{"compound": "short-circuited TaC(111)/Pca2_1-Hf0.5Zr0.5O2(001)/TaC(111) heterostructure with each electrode terminated by its C plane", "system": "8 cation planes thick, ordered alloy, rock-salt TaC strained to fit the film, single domain, polarization counted from cubic fluorite", "method": "TASK on r2SCAN+rVV10 geometries", "remark": "not checked against measurements; an electrode reconstructed; an interface reacted", "electric field in the film perpendicular to the interfaces (positive in the polarisation direction) [MV/cm]": 3.2}
{"compound": "shorted FeCAP made of (001)-oriented Pca21 Hf0.5Zr0.5O2 and Mo(110) electrodes", "system": "8 cation planes thick, ordered alloy, bcc Mo strained to fit the film, abrupt single-domain model, polarization counted from cubic fluorite, with 1/2 O added and 1/2 H added for each outermost cation at its top interface, polarized toward the top interface", "method": "PBEsol on r2SCAN+rVV10 geometries", "remark": "not checked against measurements", "electric field in the film perpendicular to the interfaces (positive in the polarisation direction) [MV/cm]": -0.2}
{"compound": "short-circuited TiN(111)/Pca2_1-Hf0.5Zr0.5O2(001)/TiN(111) heterostructure with each electrode terminated by its Ti plane", "system": "8 cation planes thick, ordered alloy, rock-salt TiN strained to fit the film, abrupt single-domain model, polarization counted from cubic fluorite", "method": "LDA on r2SCAN+rVV10 geometries", "remark": "not checked against measurements; the film became distorted at an interface", "electric field in the film perpendicular to the interfaces (positive in the polarisation direction) [MV/cm]": -2.6}
{"compound": "a shorted capacitor of polar (Pca21) Hf0.5Zr0.5O2 (001) between Si-ended CoSi2(001) electrodes", "system": "8 cation planes thick, ordered alloy, fluorite-type CoSi2 strained to fit the film, abrupt single-domain model, polarization counted from cubic fluorite, with 1/2 N added for each outermost cation at its top interface, polarized away from the top interface", "method": "RPBE on r2SCAN+rVV10 geometries", "remark": "not checked against measurements; the electrode is strained by up to 5.1%", "electric field in the film perpendicular to the interfaces (positive in the polarisation direction) [MV/cm]": 1.7}